First-principles data

- K3GaF6 (potassium hexafluorogallate) (space group Fm-3m): r2SCAN meta-GGA mass density 3.04 g cm⁻³, energy above the convex hull of competing phases 24 meV atom⁻¹, cohesive energy 4.10 eV/atom